Simulation summary

Mg3Ni4Sc (P4/mmm) by GGA-PBEsol → bulk modulus 100 GPa
AlGeSc(100) surface (Cmcm), 3.9 Å film by r²SCAN → density of states within about 0.2 eV of the Fermi level 0.575 states/eV per atom